First-principles data

With DFT-r2SCAN, we obtain for P occupying an Al site at the coincidence-site-lattice Σ9 (221)[1-10] symmetric tilt boundary in CsCl-type RuAl (solute replacing Al at 2.6 Å from the GB plane, coverage of 1 atom per 0.80 nm²) (remark: not checked against measurements) an impurity segregation energy with respect to a substitutional lattice site in bulk RuAl (negative if bound) of -0.37 eV.
Calculations on Mn substituting for Ru at the coincidence interface of RuAl(110) with Ti-terminated TiN(111) (solute at the most compressed of the Ru sites, 1.64 nm² of interface per solute, matching 13:21 surface unit cells, rotated 11.3°, TiN at 1.7% and -1.2% strain) with DFT-r2SCAN (remark: not checked against measurements; an idealized interface, with no sites tried inside the TiN) yield an impurity segregation energy with respect to a substitutional lattice site in bulk RuAl (negative if bound) of 0.25 eV.
With DFT-r2SCAN, we obtain for Cl substituting for Al at the metastable form of the coincidence interface of RuAl(110) with O-terminated α-quartz SiO2(0001) (one solute atom per 1.26 nm², matched at 10:6 surface cells, rotated by 0°, SiO2 strained by 1.1% and -1%) (remark: not checked against measurements; an idealized interface, with no sites tried inside the SiO2; the partner has distorted; the clean interface may be only metastable; may not be fully relaxed; the host has moments that may be an artifact; the interface was relaxed in a higher electronic state; the solute relaxes over 1 Å off that site) an impurity segregation energy at the most favourable site with respect to a substitutional lattice site in bulk RuAl (negative = exothermic) of -4.30 eV.